DFT results

Within r²SCAN, Y<sub>2</sub>Sc<sub>2</sub>Se<sub>3</sub>S [Pm, No. 6] is found to have a distance from yttrium to the closest atom in its first coordination shell of 2.749 angstrom and a maximum first-shell Y–neighbour separation r<sub>max</sub> of 2.969 angstrom.
Be<sub>2</sub>Sn<sub>2</sub>PAs<sub>3</sub> [C2, No. 5] (ε<sub>biax</sub> = +1.5% in the (001) plane) was studied in PBEsol, where its calculated minimum direct band gap equals 0.780 eV.
In4Al2P3Sb3 [P3m1] (+0.8% uniaxial strain along [11-20]) was studied in r2SCAN+D3(BJ), where its volume per atom equals 28.1 A^3/atom.
SnGeS<sub>2</sub> [Pm, No. 6] was studied in rev-vdW-DF2 (remark: doubtful: it includes the strain energy of another functional's geometry), where its ΔH<sub>f</sub> equals -0.47 eV atom⁻¹.
Within PET-OMat-S+D3(BJ) (machine-learned potential), CdGa<sub>4</sub>Bi<sub>4</sub>Te [R3m, No. 160] (ε<sub>biax</sub> = +1.5% in the (11-20) plane) is found to have a frequency of the lowest Γ-point optical mode (negative values denote imaginary frequencies) of 20.12 cm^-1.
Ag<sub>2</sub>GeSe<sub>2</sub>Te [Imm2, No. 44] was studied in PBEsol, where its calculated bandgap energy equals 0.00 eV.
Within B3PW91, Rb<sub>3</sub>BAs<sub>2</sub> [C2/c, No. 15] (+3.6% shear, axes [001] and [010]) is found to have a calculated minimum direct band gap of 2.894 eV.
YZrAl<sub>6</sub> [P-6m2, No. 187] was studied in LDA, where its average DOS within approximately ±0.2 eV of the Fermi level equals 0.216 states/eV per atom.